When ordered BaSe<sub>0.8</sub>Te<sub>0.2</sub> (space group Immm) is calculated with HSE, the energy of formation is -2.2 eV per atom.

We ran MACE-MPA-0 (machine-learned potential) on Ba2SrBi2 (space group P-3m1) and found that its energy of formation is -0.9 eV per atom.

We ran mBEEF on a two-dimensional structure of TiSnPt<sub>2</sub>Se<sub>8</sub> (space group Cm) (1 ML) (remark: doubtful: it includes the strain energy of another functional's geometry) and found that its energy of formation is -0.6 eV per atom.

When Nb3IrPt2 (space group P4/mmm) is calculated with PET-OMat-S (machine-learned potential), the energy of formation is -0.6 eV per atom.

We ran RPA@r2SCAN on Mn<sub>3</sub>ReAl<sub>2</sub> (space group Amm2) and found that its energy of formation is -0.2 eV per atom.

We ran r²SCAN on MgZrIrIn (space group F-43m) and found that its energy of formation is -0.6 eV per atom.

When ordered SrTe<sub>0.5</sub>Se<sub>2.5</sub> (space group Cmm2) is calculated with GGA-PBEsol, the energy of formation is -1.0 eV per atom.

We ran GGA-PBEsol on VIrCuGa (space group F-43m) and found that its energy of formation is -0.3 eV per atom.

When Zr<sub>2</sub>TiFe<sub>2</sub>Cu (space group I4/mmm) is calculated with MS2 (remark: doubtful: it includes the strain energy of another functional's geometry), the energy of formation is -0.2 eV per atom.

We ran OFR2 on BiPTe<sub>3</sub> (space group C2/m) (remark: doubtful: it includes the strain energy of another functional's geometry) and found that its energy of formation is 0.0 eV per atom.

We ran r²SCAN on SrMgPt<sub>2</sub>Si<sub>2</sub> (space group P-3m1) and found that its energy of formation is -0.9 eV per atom.

We ran SCAN on Ga<sub>4</sub>Al<sub>2</sub>AsSb<sub>5</sub> (space group C2) (remark: doubtful: it includes the strain energy of another functional's geometry) and found that its energy of formation is -0.2 eV per atom.

We ran PET-OMat-S (machine-learned potential) on Ag<sub>4</sub>Al<sub>3</sub> (space group R-3m) and found that its energy of formation is 0.0 eV per atom.

We ran PET-OMAD-S (machine-learned potential) on LaY<sub>2</sub>In<sub>3</sub>Se<sub>6</sub> (space group C2/m) and found that its energy of formation is -1.3 eV per atom.

When La<sub>2</sub>YIn<sub>3</sub>SeS<sub>5</sub> (space group Cm) is calculated with SevenNet-l3i5 (machine-learned potential), the energy of formation is -1.4 eV per atom.

When Ag2Sb2Se5S (space group Cm) is calculated with HSE (remark: doubtful: it includes the strain energy of another functional's geometry), the energy of formation is -0.1 eV per atom.

When Pd<sub>2</sub>AgAuSb<sub>8</sub> (space group I4/mmm) is calculated with WC (remark: doubtful: it includes the strain energy of another functional's geometry), the energy of formation is -0.1 eV per atom.

We ran GGA-PBEsol on LiLaAg2P2 (space group P-3m1) and found that its energy of formation is -0.8 eV per atom.

We ran GGA-PBEsol on TaSbO<sub>5</sub> (space group Pmc2<sub>1</sub>) and found that its energy of formation is -2.1 eV per atom.

When Cs<sub>2</sub>CeBr<sub>6</sub> (space group P-3m1) is calculated with GGA-PBEsol, the energy of formation is -1.9 eV per atom.

When Cu<sub>4</sub>Ni<sub>2</sub>InSn (space group Imma) is calculated with GGA-PBEsol, the energy of formation is -0.1 eV per atom.

When NiPd7B4 (space group Cm) is calculated with GGA-PBEsol, the energy of formation is -0.3 eV per atom.

When ordered Ba<sub>0.5</sub>Sr<sub>0.25</sub>Ca<sub>0.25</sub> (space group F-43m) is calculated with r2SCAN-L (remark: doubtful: it includes the strain energy of another functional's geometry), the energy of formation is 0.0 eV per atom.

When Mg<sub>4</sub>Cd<sub>2</sub>Y<sub>3</sub>Ag<sub>3</sub> (space group Imm2) is calculated with r²SCAN, the energy of formation is -0.2 eV per atom.

When niobium tetrachloride (space group C2/m) is calculated with r2SCAN+D3(BJ), the energy of formation is -1.6 eV per atom. When it is measured, the formation enthalpy is -694.5 kJ/mol, or -1.44 eV/atom (298 K).

We ran rev-vdW-DF2 on a two-dimensional structure of AlIn<sub>2</sub>Se<sub>3</sub> (space group P1) (1 ML) and found that its energy of formation is -0.5 eV per atom.

When Au<sub>8</sub>Zn<sub>2</sub>Sn (space group C2/m) is calculated with GGA-PBEsol, the energy of formation is -0.1 eV per atom.

When SrCaMgAsSb (space group Cmc2<sub>1</sub>) is calculated with PBEsol+D3 (remark: doubtful: it includes the strain energy of another functional's geometry), the energy of formation is -1.0 eV per atom.

When CuAsO<sub>4</sub> (space group C2/c) is calculated with GGA-PBEsol, the energy of formation is -0.9 eV per atom.

We ran vdW-DF-cx on MgZnSSe (space group R3m) (remark: doubtful: it includes the strain energy of another functional's geometry) and found that its energy of formation is -1.1 eV per atom.

When Ti<sub>2</sub>MnRh<sub>2</sub>AuAlGa (space group I2<sub>1</sub>2<sub>1</sub>2<sub>1</sub>) is calculated with TM (remark: doubtful: it includes the strain energy of another functional's geometry), the energy of formation is -0.7 eV per atom.

When LuScNi2Ga4 (space group Amm2) is calculated with HSE, the energy of formation is -0.7 eV per atom.